Q: What does r2SCAN give for Mg₃PtAg₂ (space group P4/mmm, No. 123)?
A: The Pt-5d N(EF) per eV per Pt atom is 0.28 and the Ag-4d N(EF) per eV per Ag atom is 0.027.